Relaxed structures from a DFT study of the reaction O-H* + Si2Cl6 → O-Si(SiCl3)Cl2* + HCl (first ligand exchange; SiCl3 = trichlorosilyl) on 4H-SiC(0001), with one OH on each top Si atom

They can include metastable forms, forms that only their symmetry keeps from distorting, and reference structures, such as a clean host or a free molecule. Many lattices were held, and may come from another functional. Learned potentials proposed many of the starting structures, and made any amorphous part.

A slab (48 C, 6 Cl, 24 H, 12 O and 50 Si atoms), relaxed in r2SCAN+rVV10 with the first 36 atoms held:
140
Lattice="10.6518 0 0 -5.3259 9.2248 0 0 0 30" pbc="T T F"
H 0 0 6
H 5.326 0 6
H 2.663 1.538 6
H 7.989 1.538 6
H 0 3.075 6
H 5.326 3.075 6
H -2.663 4.613 6
H 2.663 4.613 6
H 0 6.15 6
H 5.326 6.15 6
H -2.663 7.688 6
H 2.663 7.688 6
C 0 0 7.098
C 5.326 0 7.098
C 2.663 1.537 7.098
C 7.989 1.537 7.098
C 0 3.075 7.098
C 5.326 3.075 7.098
C -2.663 4.612 7.098
C 2.663 4.612 7.098
C 0 6.15 7.098
C 5.326 6.15 7.098
C -2.663 7.687 7.098
C 2.663 7.687 7.098
Si 3.551 0 7.729
Si 8.877 0 7.729
Si 0.888 1.537 7.729
Si 6.214 1.537 7.729
Si -1.775 3.075 7.729
Si 3.551 3.075 7.729
Si 0.888 4.612 7.729
Si 6.213 4.612 7.729
Si -1.775 6.15 7.729
Si 3.551 6.15 7.729
Si -4.438 7.687 7.729
Si 0.888 7.687 7.729
C 3.551 0.001 9.616
C 8.876 0.001 9.616
C 0.888 1.536 9.616
C 6.214 1.536 9.616
C -1.775 3.076 9.616
C 3.551 3.076 9.616
C 0.888 4.611 9.616
C 6.214 4.611 9.616
C -1.775 6.151 9.616
C 3.551 6.151 9.616
C -4.438 7.686 9.616
C 0.888 7.686 9.616
Si 2.663 1.539 10.246
Si 7.989 1.539 10.247
Si 0 3.073 10.246
Si 5.326 3.073 10.247
Si -2.663 4.614 10.247
Si 2.663 4.614 10.247
Si 0 6.148 10.247
Si 5.326 6.148 10.246
Si -2.663 7.689 10.246
Si 2.663 7.689 10.247
Si -5.326 9.223 10.247
Si 0 9.223 10.247
C 2.664 1.542 12.13
C 7.989 1.542 12.13
C 0 3.07 12.129
C 5.326 3.07 12.131
C -2.662 4.616 12.13
C 2.663 4.617 12.131
C 0.001 6.145 12.13
C 5.327 6.145 12.13
C -2.662 7.692 12.13
C 2.663 7.692 12.13
C 0 9.22 12.13
C 5.326 9.22 12.13
Si 1.776 0.006 12.765
Si 7.101 0.006 12.766
Si 4.439 1.531 12.766
Si 9.764 1.531 12.765
Si 1.776 3.081 12.765
Si 7.101 3.082 12.766
Si -0.887 4.605 12.766
Si 4.439 4.606 12.767
Si -3.549 6.156 12.765
Si 1.776 6.156 12.766
Si -0.886 7.681 12.765
Si 4.439 7.68 12.764
C 1.783 0.017 14.658
C 7.108 0.017 14.659
C 4.446 1.52 14.659
C 9.77 1.52 14.658
C 1.782 3.092 14.657
C 7.107 3.093 14.659
C -0.88 4.594 14.659
C 4.445 4.596 14.66
C -3.543 6.167 14.657
C 1.782 6.167 14.659
C -0.88 7.67 14.658
C 4.445 7.669 14.656
Si 2.677 1.558 15.266
Si 8.001 1.557 15.267
Si 0.014 3.053 15.269
Si 5.339 3.056 15.27
Si -2.649 4.633 15.268
Si 2.676 4.632 15.269
Si 0.013 6.129 15.269
Si 5.341 6.131 15.266
Si -2.648 7.707 15.267
Si 2.677 7.707 15.267
Si -5.312 9.203 15.263
Si 0.014 9.204 15.269
O 2.78 1.638 16.915
O 8.098 1.634 16.918
O 0.119 2.974 16.92
O 5.445 2.982 16.92
O -2.542 4.707 16.917
O 2.771 4.704 16.918
O 0.115 6.054 16.919
O 5.456 6.065 16.914
O -2.536 7.781 16.916
O 2.783 7.782 16.917
O -5.212 9.126 16.912
O 0.115 9.126 16.92
H 1.975 2 17.324
H 7.299 2.012 17.322
H -0.677 2.6 17.333
H 4.641 2.627 17.335
H 1.968 5.073 17.324
H 7.311 5.072 17.335
H -0.688 5.688 17.327
H 4.662 5.713 17.348
H -3.332 8.144 17.34
H 1.983 8.147 17.331
H -0.684 8.75 17.326
H 4.625 8.789 17.322
Cl 1.941 0.373 19.828
Cl 9.273 0.453 19.85
Cl 3.905 5.908 19.896
Cl 7.226 5.865 19.973
Si -5.054 8.967 20.803
Si 5.554 6.611 20.859
Cl 0.3 0.472 22.7
Cl 5.497 5.985 22.792

A slab (48 C, 6 Cl, 24 H, 12 O and 50 Si atoms), relaxed in r2SCAN+rVV10 with the first 36 atoms held:
140
Lattice="10.6518 0 0 -5.3259 9.2248 0 0 0 30" pbc="T T F"
H 0 0 6
H 5.326 0 6
H 2.663 1.538 6
H 7.989 1.538 6
H 0 3.075 6
H 5.326 3.075 6
H -2.663 4.613 6
H 2.663 4.613 6
H 0 6.15 6
H 5.326 6.15 6
H -2.663 7.688 6
H 2.663 7.688 6
C 0 0 7.098
C 5.326 0 7.098
C 2.663 1.537 7.098
C 7.989 1.537 7.098
C 0 3.075 7.098
C 5.326 3.075 7.098
C -2.663 4.612 7.098
C 2.663 4.612 7.098
C 0 6.15 7.098
C 5.326 6.15 7.098
C -2.663 7.687 7.098
C 2.663 7.687 7.098
Si 3.551 0 7.729
Si 8.877 0 7.729
Si 0.888 1.537 7.729
Si 6.214 1.537 7.729
Si -1.775 3.075 7.729
Si 3.551 3.075 7.729
Si 0.888 4.612 7.729
Si 6.213 4.612 7.729
Si -1.775 6.15 7.729
Si 3.551 6.15 7.729
Si -4.438 7.687 7.729
Si 0.888 7.687 7.729
C 3.55 0 9.617
C 8.88 0.002 9.618
C 0.887 1.536 9.618
C 6.216 1.537 9.614
C -1.775 3.078 9.615
C 3.549 3.071 9.618
C 0.887 4.61 9.615
C 6.213 4.612 9.615
C 3.552 6.15 9.615
C -1.778 6.155 9.618
C -4.439 7.688 9.619
C 0.89 7.685 9.614
Si 7.992 1.541 10.245
Si -0.002 3.073 10.247
Si 5.326 3.073 10.243
Si -2.664 4.617 10.246
Si 2.664 4.611 10.241
Si -0.002 6.148 10.241
Si 5.327 6.149 10.248
Si 2.667 7.688 10.244
Si 0.001 9.223 10.241
Si 0.003 0 10.252
Si 2.66 1.532 10.254
Si -2.667 7.694 10.256
C 2.659 1.531 12.145
C 7.994 1.544 12.129
C -0.002 3.068 12.132
C 5.326 3.071 12.121
C -2.663 4.62 12.127
C 2.664 4.613 12.119
C -0.003 6.145 12.119
C 5.329 6.148 12.133
C -2.669 7.699 12.149
C 2.669 7.69 12.128
C -5.322 9.224 12.143
C 0.002 9.22 12.117
Si 7.1 0.009 12.75
Si 1.772 6.149 12.744
Si 1.765 0.004 12.811
Si 4.444 1.53 12.759
Si 9.766 1.529 12.777
Si 1.776 3.081 12.76
Si 7.1 3.085 12.759
Si -0.889 4.607 12.764
Si 4.438 4.606 12.761
Si -3.548 6.154 12.776
Si -0.884 7.683 12.759
Si 4.448 7.686 12.766
C 7.107 0.017 14.634
C 4.454 1.52 14.637
C 1.782 3.091 14.636
C 7.104 3.097 14.64
C 4.442 4.597 14.648
C 1.773 6.153 14.627
C -0.878 7.674 14.636
C 9.766 1.524 14.684
C -0.883 4.599 14.653
C -3.544 6.163 14.667
C 4.45 7.678 14.666
C 1.759 0.015 14.777
Si 2.652 7.689 15.184
Si 2.7 1.587 15.274
Si 7.981 1.568 15.262
Si 0.022 3.069 15.263
Si 5.342 3.058 15.264
Si -2.649 4.624 15.28
Si 2.674 4.627 15.257
Si 0.012 6.135 15.257
Si 5.339 6.12 15.271
Si -2.628 7.682 15.302
Si 0.016 9.205 15.258
Si 5.288 9.216 15.339
O 2.846 7.712 16.836
O 8.094 1.625 16.889
O 2.947 1.756 16.883
O 0.216 2.99 16.888
O 5.473 3.01 16.903
O -2.499 4.656 16.915
O 2.784 4.706 16.893
O 0.174 6.083 16.897
O 5.434 6.079 16.912
O -2.361 7.633 16.913
O 0.171 9.143 16.894
H 4.003 8.454 17.061
O 4.928 9.028 17.115
H 4.67 2.672 17.335
H 1.985 5.028 17.34
H 7.293 1.865 17.378
H 2.197 2.028 17.433
H -0.571 2.869 17.444
H 7.375 4.945 17.418
H 4.674 5.67 17.364
H -0.652 5.898 17.371
H 2.141 8.047 17.424
H -0.6 8.777 17.355
H -2.948 8.028 17.588
Si 5.024 9.204 18.922
Cl 1.896 0.164 19.035
Cl 2.842 9.002 19.359
Cl -0.436 1.935 19.647
Cl 3.812 5.74 19.774
Cl 7.028 6.121 19.834
Si 5.266 7.155 20.097
Cl 5.19 7.73 22.051

A slab (48 C, 6 Cl, 24 H, 12 O and 50 Si atoms), relaxed in r2SCAN+rVV10 with the first 36 atoms held:
140
Lattice="10.6518 0 0 -5.3259 9.2248 0 0 0 30" pbc="T T F"
H 0 0 6
H 5.326 0 6
H 2.663 1.538 6
H 7.989 1.538 6
H 0 3.075 6
H 5.326 3.075 6
H -2.663 4.613 6
H 2.663 4.613 6
H 0 6.15 6
H 5.326 6.15 6
H -2.663 7.688 6
H 2.663 7.688 6
C 0 0 7.098
C 5.326 0 7.098
C 2.663 1.537 7.098
C 7.989 1.537 7.098
C 0 3.075 7.098
C 5.326 3.075 7.098
C -2.663 4.612 7.098
C 2.663 4.612 7.098
C 0 6.15 7.098
C 5.326 6.15 7.098
C -2.663 7.687 7.098
C 2.663 7.687 7.098
Si 3.551 0 7.729
Si 8.877 0 7.729
Si 0.888 1.537 7.729
Si 6.214 1.537 7.729
Si -1.775 3.075 7.729
Si 3.551 3.075 7.729
Si 0.888 4.612 7.729
Si 6.213 4.612 7.729
Si -1.775 6.15 7.729
Si 3.551 6.15 7.729
Si -4.438 7.687 7.729
Si 0.888 7.687 7.729
C 3.552 0 9.616
C 8.877 0.002 9.618
C 0.887 1.535 9.616
C 6.215 1.537 9.616
C 3.55 3.075 9.615
C 8.874 3.075 9.616
C 0.886 4.609 9.615
C 6.213 4.614 9.616
C -1.776 6.151 9.615
C 3.551 6.151 9.616
C -4.439 7.688 9.617
C 0.89 7.686 9.616
Si 2.662 1.536 10.245
Si -0.003 3.071 10.246
Si 5.326 3.075 10.243
Si -2.664 4.615 10.246
Si 2.662 4.613 10.243
Si -0.001 6.148 10.243
Si 5.325 6.151 10.25
Si -2.664 7.69 10.247
Si 2.666 7.689 10.25
Si 0.003 9.223 10.245
Si 7.989 1.538 10.252
Si -5.326 9.224 10.252
C 2.663 1.538 12.128
C 7.989 1.539 12.14
C -0.006 3.066 12.128
C 5.326 3.075 12.123
C -2.664 4.617 12.128
C 2.661 4.616 12.123
C -0.001 6.145 12.122
C 5.325 6.15 12.136
C -2.665 7.692 12.131
C 2.669 7.691 12.136
C 0.005 9.221 12.126
C 5.327 9.222 12.14
Si 1.774 0.004 12.776
Si 7.103 0 12.775
Si 4.443 1.534 12.754
Si 9.765 1.528 12.782
Si 1.77 3.079 12.751
Si 7.099 3.083 12.765
Si -0.889 4.606 12.76
Si 4.435 4.608 12.761
Si -3.55 6.155 12.768
Si 1.773 6.155 12.757
Si -0.887 7.684 12.757
Si 4.443 7.687 12.785
C 4.448 1.528 14.637
C 1.768 3.087 14.633
C -0.885 4.597 14.649
C 1.773 6.162 14.641
C -0.884 7.676 14.638
C 1.78 0.014 14.678
C 7.105 0.004 14.674
C 9.766 1.515 14.689
C 7.099 3.095 14.652
C 4.43 4.6 14.653
C -3.55 6.163 14.66
C 4.449 7.682 14.693
Si 2.68 1.567 15.239
Si 2.653 4.623 15.239
Si 7.982 1.557 15.274
Si 0.007 3.062 15.263
Si 5.329 3.061 15.259
Si -2.652 4.63 15.267
Si 0.003 6.14 15.253
Si 5.33 6.126 15.271
Si -2.651 7.693 15.274
Si 2.66 7.692 15.283
Si -5.31 9.209 15.327
Si -0.008 9.213 15.261
O 5.198 0.054 16.896
O 8.056 1.64 16.908
O 2.82 1.695 16.872
O 0.161 3.025 16.914
O 5.395 3.042 16.914
O -2.503 4.679 16.909
O 2.695 4.696 16.892
O 5.362 6.038 16.923
O 0.087 6.111 16.905
O -2.663 7.622 16.916
O 2.617 7.705 16.941
O -5.259 9.163 16.984
H 7.262 1.991 17.34
H 2.056 2.088 17.318
H 4.651 2.555 17.311
H 1.815 4.75 17.301
H 4.918 5.256 17.288
H -0.737 5.803 17.317
H 2.795 6.83 17.325
H -0.656 2.811 17.396
H 7.444 5.138 17.394
H -2.217 8.355 17.369
H 0.223 8.538 17.413
Si -5.169 9.014 18.585
H 1.87 8.353 18.743
Cl 1.97 0.401 19.353
Cl 9.453 1.033 19.478
Cl 3.696 5.833 19.62
Cl 7.007 5.853 19.714
Cl 1 8.292 19.698
Si 5.338 7.029 19.847
Cl 5.278 7.715 21.766

A slab (48 C, 6 Cl, 24 H, 12 O and 50 Si atoms), relaxed in r2SCAN+rVV10 with the first 36 atoms held:
140
Lattice="10.6518 0 0 -5.3259 9.2248 0 0 0 30" pbc="T T F"
H 0 0 6
H 5.326 0 6
H 2.663 1.538 6
H 7.989 1.538 6
H 0 3.075 6
H 5.326 3.075 6
H -2.663 4.613 6
H 2.663 4.613 6
H 0 6.15 6
H 5.326 6.15 6
H -2.663 7.688 6
H 2.663 7.688 6
C 0 0 7.098
C 5.326 0 7.098
C 2.663 1.537 7.098
C 7.989 1.537 7.098
C 0 3.075 7.098
C 5.326 3.075 7.098
C -2.663 4.612 7.098
C 2.663 4.612 7.098
C 0 6.15 7.098
C 5.326 6.15 7.098
C -2.663 7.687 7.098
C 2.663 7.687 7.098
Si 3.551 0 7.729
Si 8.877 0 7.729
Si 0.888 1.537 7.729
Si 6.214 1.537 7.729
Si -1.775 3.075 7.729
Si 3.551 3.075 7.729
Si 0.888 4.612 7.729
Si 6.213 4.612 7.729
Si -1.775 6.15 7.729
Si 3.551 6.15 7.729
Si -4.438 7.687 7.729
Si 0.888 7.687 7.729
C 3.551 0.002 9.616
C 8.877 0.001 9.616
C 0.888 1.537 9.617
C 6.214 1.536 9.617
C -1.775 3.077 9.616
C 3.551 3.076 9.616
C 0.888 4.611 9.617
C 6.214 4.612 9.616
C -1.775 6.151 9.616
C 3.551 6.151 9.617
C -4.438 7.686 9.617
C 0.888 7.686 9.616
Si 2.663 1.539 10.247
Si 7.989 1.539 10.246
Si 0 3.074 10.247
Si 5.326 3.074 10.246
Si -2.663 4.614 10.247
Si 2.663 4.614 10.247
Si 0 6.148 10.247
Si 5.326 6.148 10.247
Si -2.662 7.689 10.246
Si 2.663 7.689 10.246
Si -5.325 9.224 10.247
Si 0 9.223 10.246
C 2.664 1.542 12.13
C 7.989 1.542 12.13
C 0.001 3.071 12.13
C 5.326 3.071 12.13
C -2.662 4.617 12.13
C 2.664 4.617 12.13
C 0.001 6.145 12.13
C 5.327 6.145 12.13
C -2.662 7.692 12.13
C 2.663 7.692 12.13
C 0 9.221 12.13
C 5.327 9.221 12.13
Si 1.777 0.007 12.765
Si 7.101 0.007 12.765
Si 4.439 1.531 12.766
Si 9.765 1.532 12.765
Si 1.776 3.082 12.765
Si 7.101 3.082 12.765
Si -0.887 4.606 12.766
Si 4.439 4.606 12.766
Si -3.549 6.157 12.765
Si 1.776 6.157 12.765
Si -0.886 7.681 12.765
Si 4.439 7.681 12.764
C 1.783 0.018 14.658
C 7.108 0.018 14.657
C 4.446 1.52 14.658
C 9.77 1.521 14.657
C 1.782 3.093 14.657
C 7.107 3.093 14.657
C -0.881 4.595 14.658
C 4.445 4.596 14.659
C -3.543 6.168 14.657
C 1.782 6.168 14.658
C -0.881 7.67 14.657
C 4.444 7.67 14.655
Si 2.678 1.559 15.266
Si 8.001 1.558 15.265
Si 0.013 3.054 15.269
Si 5.339 3.056 15.268
Si -2.649 4.633 15.266
Si 2.675 4.633 15.266
Si 0.013 6.13 15.266
Si 5.34 6.132 15.265
Si -2.648 7.708 15.267
Si 2.677 7.708 15.265
Si -5.312 9.204 15.263
Si 0.014 9.204 15.269
O 2.782 1.64 16.915
O 8.095 1.637 16.915
O 0.118 2.976 16.919
O 5.444 2.984 16.918
O -2.546 4.707 16.916
O 2.769 4.706 16.916
O 0.115 6.053 16.917
O 5.452 6.062 16.913
O -2.533 7.783 16.916
O 2.783 7.785 16.915
O -5.216 9.127 16.911
O 0.115 9.125 16.919
H 1.98 2.003 17.326
H 7.296 2.02 17.316
H -0.679 2.603 17.333
H 4.642 2.622 17.33
H 1.964 5.075 17.318
H 7.306 5.075 17.329
H -0.687 5.684 17.323
H 4.656 5.706 17.343
H -3.327 8.147 17.342
H 1.983 8.151 17.329
H -0.683 8.746 17.323
H 4.62 8.789 17.319
Cl 1.882 0.445 19.838
Cl 9.214 0.477 19.813
Cl 3.874 5.943 19.888
Cl 7.197 5.94 19.948
Si 5.519 6.66 20.845
Si -5.118 9.016 20.79
Cl 0.199 0.52 22.687
Cl 5.48 6.028 22.776

A slab (48 C, 6 Cl, 24 H, 12 O and 50 Si atoms), relaxed in r2SCAN+rVV10 with the first 36 atoms held:
140
Lattice="10.6518 0 0 -5.3259 9.2248 0 0 0 30" pbc="T T F"
H 0 0 6
H 5.326 0 6
H 2.663 1.538 6
H 7.989 1.538 6
H 0 3.075 6
H 5.326 3.075 6
H -2.663 4.613 6
H 2.663 4.613 6
H 0 6.15 6
H 5.326 6.15 6
H -2.663 7.688 6
H 2.663 7.688 6
C 0 0 7.098
C 5.326 0 7.098
C 2.663 1.537 7.098
C 7.989 1.537 7.098
C 0 3.075 7.098
C 5.326 3.075 7.098
C -2.663 4.612 7.098
C 2.663 4.612 7.098
C 0 6.15 7.098
C 5.326 6.15 7.098
C -2.663 7.687 7.098
C 2.663 7.687 7.098
Si 3.551 0 7.729
Si 8.877 0 7.729
Si 0.888 1.537 7.729
Si 6.214 1.537 7.729
Si -1.775 3.075 7.729
Si 3.551 3.075 7.729
Si 0.888 4.612 7.729
Si 6.213 4.612 7.729
Si -1.775 6.15 7.729
Si 3.551 6.15 7.729
Si -4.438 7.687 7.729
Si 0.888 7.687 7.729
C 3.551 0.002 9.616
C 8.877 0.001 9.616
C 0.888 1.537 9.617
C 6.214 1.537 9.617
C -1.775 3.077 9.616
C 3.551 3.076 9.616
C 0.888 4.612 9.617
C 6.214 4.612 9.616
C -1.775 6.151 9.616
C 3.551 6.151 9.617
C -4.438 7.686 9.617
C 0.888 7.687 9.616
Si 2.663 1.539 10.247
Si 7.989 1.539 10.246
Si 0 3.074 10.246
Si 5.326 3.074 10.246
Si -2.663 4.614 10.247
Si 2.663 4.614 10.247
Si 0 6.149 10.246
Si 5.326 6.149 10.247
Si -2.663 7.689 10.246
Si 2.663 7.689 10.246
Si -5.325 9.223 10.247
Si 0 9.224 10.246
C 2.663 1.542 12.13
C 7.989 1.542 12.13
C 0.001 3.071 12.13
C 5.326 3.071 12.13
C -2.663 4.618 12.13
C 2.664 4.617 12.13
C 0 6.146 12.13
C 5.326 6.146 12.131
C -2.662 7.692 12.13
C 2.663 7.692 12.13
C 0 9.221 12.13
C 5.327 9.221 12.13
Si 1.776 0.007 12.766
Si 7.101 0.007 12.764
Si 4.439 1.531 12.766
Si 9.765 1.531 12.764
Si 1.776 3.082 12.765
Si 7.101 3.082 12.765
Si -0.888 4.607 12.764
Si 4.439 4.606 12.766
Si -3.55 6.157 12.766
Si 1.776 6.156 12.765
Si -0.887 7.682 12.765
Si 4.439 7.682 12.766
C 1.781 0.018 14.658
C 7.107 0.018 14.655
C 4.445 1.52 14.659
C 9.771 1.521 14.656
C 1.782 3.093 14.657
C 7.107 3.093 14.657
C -0.883 4.596 14.656
C 4.445 4.596 14.659
C -3.545 6.169 14.658
C 1.781 6.167 14.656
C -0.882 7.671 14.658
C 4.444 7.671 14.657
Si 2.676 1.558 15.268
Si 8.002 1.557 15.264
Si 0.013 3.057 15.263
Si 5.34 3.055 15.268
Si -2.651 4.633 15.265
Si 2.676 4.633 15.267
Si 0.012 6.13 15.266
Si 5.338 6.132 15.268
Si -2.65 7.709 15.268
Si 2.674 7.707 15.264
Si -5.314 9.206 15.267
Si 0.014 9.204 15.268
O 2.777 1.635 16.917
O 8.106 1.628 16.912
O 0.12 2.991 16.911
O 5.445 2.981 16.918
O -2.552 4.711 16.916
O 2.778 4.709 16.917
O 0.113 6.055 16.916
O 5.44 6.057 16.918
O -2.545 7.786 16.918
O 2.769 7.78 16.913
O -5.21 9.131 16.916
O 0.118 9.128 16.918
H 1.975 2 17.328
H 7.31 1.997 17.33
H 4.645 2.613 17.328
H -0.693 2.668 17.334
H 1.975 5.073 17.325
H 7.299 5.086 17.32
H -0.686 5.684 17.325
H 4.64 5.686 17.327
H -3.343 8.159 17.328
H 1.973 8.165 17.317
H -0.681 8.755 17.326
H 4.646 8.761 17.335
Cl -1.731 3.093 19.818
Cl 1.135 1.398 19.94
Cl 3.565 8.989 19.92
Si -0.802 1.44 20.56
Si -0.842 1.532 22.883
Cl 7.885 1.6 23.531
Cl 0.139 3.206 23.488
Cl -5.25 9.112 23.646

A slab (48 C, 6 Cl, 24 H, 12 O and 50 Si atoms), relaxed in r2SCAN+rVV10 with the first 36 atoms held:
140
Lattice="10.6518 0 0 -5.3259 9.2248 0 0 0 30" pbc="T T F"
H 0 0 6
H 5.326 0 6
H 2.663 1.538 6
H 7.989 1.538 6
H 0 3.075 6
H 5.326 3.075 6
H -2.663 4.613 6
H 2.663 4.613 6
H 0 6.15 6
H 5.326 6.15 6
H -2.663 7.688 6
H 2.663 7.688 6
C 0 0 7.098
C 5.326 0 7.098
C 2.663 1.537 7.098
C 7.989 1.537 7.098
C 0 3.075 7.098
C 5.326 3.075 7.098
C -2.663 4.612 7.098
C 2.663 4.612 7.098
C 0 6.15 7.098
C 5.326 6.15 7.098
C -2.663 7.687 7.098
C 2.663 7.687 7.098
Si 3.551 0 7.729
Si 8.877 0 7.729
Si 0.888 1.537 7.729
Si 6.214 1.537 7.729
Si -1.775 3.075 7.729
Si 3.551 3.075 7.729
Si 0.888 4.612 7.729
Si 6.213 4.612 7.729
Si -1.775 6.15 7.729
Si 3.551 6.15 7.729
Si -4.438 7.687 7.729
Si 0.888 7.687 7.729
C 3.551 0.001 9.616
C 8.877 0.001 9.616
C 0.888 1.536 9.616
C 6.214 1.536 9.616
C -1.775 3.076 9.616
C 3.551 3.076 9.616
C 0.888 4.611 9.617
C 6.214 4.611 9.616
C -1.775 6.151 9.617
C 3.551 6.151 9.616
C -4.438 7.686 9.617
C 0.888 7.686 9.616
Si 2.663 1.539 10.247
Si 7.989 1.539 10.246
Si 0 3.073 10.246
Si 5.326 3.073 10.246
Si -2.663 4.614 10.247
Si 2.663 4.614 10.246
Si 0 6.148 10.247
Si 5.326 6.148 10.246
Si -2.663 7.689 10.247
Si 2.663 7.689 10.246
Si -5.325 9.223 10.247
Si 0 9.223 10.247
C 2.663 1.542 12.131
C 7.989 1.542 12.13
C 0 3.07 12.13
C 5.326 3.07 12.129
C -2.662 4.617 12.13
C 2.663 4.617 12.13
C 0.001 6.145 12.131
C 5.327 6.145 12.13
C -2.662 7.693 12.131
C 2.664 7.692 12.13
C 0 9.22 12.13
C 5.327 9.22 12.131
Si 1.776 0.007 12.767
Si 7.101 0.006 12.764
Si 4.439 1.531 12.764
Si 9.765 1.531 12.766
Si 1.776 3.082 12.765
Si 7.102 3.082 12.764
Si -0.887 4.606 12.766
Si 4.438 4.605 12.764
Si -3.549 6.157 12.765
Si 1.776 6.157 12.766
Si -0.887 7.681 12.767
Si 4.439 7.681 12.765
C 1.781 0.018 14.661
C 7.107 0.017 14.656
C 4.446 1.519 14.656
C 9.77 1.52 14.658
C 1.782 3.094 14.657
C 7.107 3.094 14.655
C -0.881 4.594 14.66
C 4.444 4.594 14.655
C -3.543 6.168 14.658
C 1.782 6.168 14.659
C -0.882 7.67 14.659
C 4.445 7.669 14.656
Si 2.678 1.56 15.264
Si 8 1.558 15.263
Si 0.014 3.054 15.268
Si 5.339 3.055 15.265
Si -2.649 4.632 15.268
Si 2.677 4.634 15.267
Si 0.013 6.129 15.269
Si 5.34 6.128 15.263
Si -2.65 7.708 15.27
Si 2.677 7.709 15.267
Si -5.314 9.204 15.268
Si 0.014 9.204 15.268
O 2.787 1.641 16.912
O 8.089 1.634 16.911
O 0.127 2.975 16.917
O 5.441 2.979 16.915
O -2.548 4.706 16.919
O 2.782 4.713 16.918
O 5.44 6.045 16.912
O 0.117 6.052 16.918
O -2.543 7.781 16.92
O 2.785 7.787 16.917
O -5.227 9.123 16.919
O 0.114 9.128 16.918
H 1.988 2.007 17.328
H 7.29 2.012 17.314
H -0.662 2.597 17.34
H 4.641 2.603 17.321
H 1.982 5.085 17.326
H 7.305 5.081 17.327
H -0.681 5.678 17.328
H 4.64 5.669 17.315
H -3.336 8.151 17.342
H 1.996 8.176 17.33
H -0.682 8.745 17.324
H 4.629 8.722 17.309
Cl 2.016 0.562 19.909
Cl 9.471 1.491 19.906
Cl 4.944 7.49 19.908
Si 0.15 0.109 20.579
Si 0.136 0.118 22.904
Cl 0.566 1.992 23.564
Cl -3.799 8.036 23.601
Cl 3.619 8.794 23.564

A slab (48 C, 6 Cl, 24 H, 12 O and 50 Si atoms), relaxed in r2SCAN+rVV10 with the first 36 atoms held:
140
Lattice="10.6518 0 0 -5.3259 9.2248 0 0 0 30" pbc="T T F"
H 0 0 6
H 5.326 0 6
H 2.663 1.538 6
H 7.989 1.538 6
H 0 3.075 6
H 5.326 3.075 6
H -2.663 4.613 6
H 2.663 4.613 6
H 0 6.15 6
H 5.326 6.15 6
H -2.663 7.688 6
H 2.663 7.688 6
C 0 0 7.098
C 5.326 0 7.098
C 2.663 1.537 7.098
C 7.989 1.537 7.098
C 0 3.075 7.098
C 5.326 3.075 7.098
C -2.663 4.612 7.098
C 2.663 4.612 7.098
C 0 6.15 7.098
C 5.326 6.15 7.098
C -2.663 7.687 7.098
C 2.663 7.687 7.098
Si 3.551 0 7.729
Si 8.876 0 7.729
Si 0.888 1.537 7.729
Si 6.214 1.537 7.729
Si -1.775 3.075 7.729
Si 3.551 3.075 7.729
Si 0.888 4.612 7.729
Si 6.214 4.612 7.729
Si -1.775 6.15 7.729
Si 3.551 6.15 7.729
Si -4.438 7.687 7.729
Si 0.888 7.687 7.729
C 3.551 0.001 9.616
C 8.877 0.001 9.617
C 0.888 1.537 9.617
C 6.214 1.536 9.617
C -1.775 3.077 9.617
C 3.551 3.076 9.616
C 0.888 4.611 9.617
C 6.214 4.612 9.617
C -1.775 6.151 9.617
C 3.551 6.151 9.617
C -4.438 7.686 9.617
C 0.888 7.686 9.617
Si 2.664 1.539 10.246
Si 7.99 1.539 10.247
Si 0 3.074 10.247
Si 5.327 3.074 10.246
Si -2.663 4.614 10.247
Si 2.664 4.614 10.247
Si 0 6.148 10.247
Si 5.327 6.149 10.247
Si -2.662 7.689 10.247
Si 2.664 7.689 10.247
Si -5.325 9.224 10.247
Si 0.001 9.223 10.247
C 2.664 1.543 12.13
C 7.99 1.543 12.13
C 0.001 3.071 12.13
C 5.327 3.071 12.13
C -2.662 4.618 12.131
C 2.665 4.617 12.13
C 0.001 6.146 12.13
C 5.327 6.146 12.131
C -2.662 7.692 12.13
C 2.664 7.692 12.13
C -5.325 9.221 12.13
C 0.001 9.221 12.13
Si 1.777 0.007 12.765
Si 7.102 0.007 12.765
Si 4.44 1.531 12.765
Si 9.765 1.532 12.765
Si 1.777 3.082 12.765
Si 7.102 3.082 12.766
Si -0.887 4.607 12.765
Si 4.439 4.607 12.766
Si -3.55 6.157 12.766
Si 1.776 6.156 12.766
Si -0.887 7.682 12.766
Si 4.439 7.682 12.766
C 1.783 0.019 14.657
C 7.108 0.018 14.656
C 4.446 1.52 14.657
C 9.772 1.522 14.657
C 1.784 3.093 14.656
C 7.108 3.093 14.658
C -0.881 4.596 14.657
C 4.446 4.596 14.658
C -3.544 6.168 14.659
C 1.782 6.167 14.658
C -0.881 7.671 14.658
C 4.445 7.671 14.658
Si 2.678 1.559 15.266
Si 8.003 1.557 15.266
Si 0.015 3.057 15.264
Si 5.34 3.056 15.268
Si -2.649 4.633 15.267
Si 2.678 4.633 15.267
Si 0.014 6.131 15.267
Si 5.339 6.132 15.269
Si -2.649 7.709 15.269
Si 2.676 7.708 15.266
Si -5.312 9.207 15.267
Si 0.015 9.205 15.267
O 2.784 1.634 16.915
O 8.107 1.628 16.914
O 0.125 2.991 16.912
O 5.441 2.981 16.918
O -2.549 4.709 16.918
O 2.782 4.707 16.917
O 0.113 6.057 16.917
O 5.441 6.055 16.919
O -2.547 7.787 16.919
O 2.773 7.78 16.915
O -5.203 9.133 16.915
O 0.119 9.13 16.917
H 1.98 1.989 17.331
H 7.308 1.989 17.332
H 4.638 2.614 17.324
H -0.688 2.674 17.339
H 1.978 5.064 17.328
H 7.301 5.079 17.323
H -0.689 5.692 17.326
H 4.641 5.684 17.327
H -3.347 8.16 17.327
H 1.976 8.16 17.321
H -0.682 8.762 17.327
H 4.652 8.77 17.338
Cl 1.313 1.339 19.949
Cl -1.57 3.008 19.874
Cl 3.756 8.903 19.914
Si -0.621 1.351 20.578
Si -0.66 1.381 22.902
Cl 8.064 1.328 23.543
Cl 0.233 3.084 23.56
Cl -4.982 8.987 23.61
